Computed values

* TiTa2Ge2 (P4/mbm), (100) surface, 10.1 Å film: PET-MAD-S 1.6 (machine-learned potential) surface energy 2.45 J/m2